DFT results

1. NaLiH4O2Cl2 (space group Cmcm, No. 63): SevenNet-0 (machine-learned potential) (remark: doubtful: the cell and its end members may not have kept one structure) mixing energy relative to LiH2OCl and NaH2OCl in the Cmcm structure 4.097 meV atom⁻¹